r2SCAN+rVV10 gives one CH4 molecule in low-density amorphous form of SiO2 (at one cell's limiting aperture, a ring window of 9 Si and 9 O atoms, centered 2.6 Å from the closest atom of the undeformed glass, nearest contact H–O 2.38 Å) (remark: not checked against measurements; the glass is a bond-switching model) an activation energy of permeability (peak of the lowest-barrier path across the glass, gas-phase reference) of 0.19 eV, a diffusion energy barrier ΔE_diff (top of the easiest pathway through the glass, with the lowest-energy site as zero) of 0.49 eV and a zero-point contribution to the permeation barrier of 0.07 eV.
rev-vdW-DF2 on r2SCAN+rVV10 geometries gives one CO2 molecule in porous organosilicate glass (SiCOH) with two methyl groups to three Si (modelled as Si27C18O45H54) (at one cell's bottleneck, centred 2.25 Å from the nearest atom of the undisturbed glass, closest contact O to H 2.63 Å) (remark: not checked against measurements; the glass is a bond-switching model; the gas only turns or shifts at the saddle; the top is approximate, as no saddle converged) an activation energy of permeability (peak of the lowest-barrier path across the glass, gas-phase reference) of -0.14 eV and a diffusion energy barrier ΔE_diff (top of the easiest pathway through the glass, with the lowest-energy site as zero) of 0.22 eV.